r²SCAN+D3(BJ) run on Ga7P2As2Sb3 in P1, Zn dopant on a Ga site (next to 4 Sb), 1 in 14 finished: substitution energy = 0.5 eV